a coherent epitaxial Al film on Ru(0001) (3 monolayers) was studied in r²SCAN+rVV10, where its work function (WF) equals 4.05 eV, its closest film–substrate contact to Ru, first film layer equals 2.59 angstrom and its abs(μ_spin) per atom (Hirshfeld, top layer) equals 0.00 μB.